Calculated properties

crystal & space group & case & method & γ_surf [J/m^2] \\
\hline
(130) Bi2 O1 Sr3 surface & Pbam & - & r2SCAN & 0.56 \\
(310) ordered LaIn0.125Al0.875O3 surface & Pm-3m & - & r2SCAN & 1.62 \\
(114) Fe1 Mn3 surface & Immm & - & r2SCAN & 2.17 \\
(101) O24 Pr1 Sb7 Zr6 surface & P1 & - & r2SCAN & 1.00 \\
NiPt4 & I4/m & (231) surface & r2SCAN & 1.85 \\
(211) Ir2 N1 Zr4 surface & Fd-3m & - & r2SCAN & 2.14 \\
(201) B2 Ti2 W1 surface & P4/mbm & - & r2SCAN & 3.06 \\
(-311) Ge15 Se8 Tc1 Te8 surface & P1 & - & r2SCAN & 0.19 \\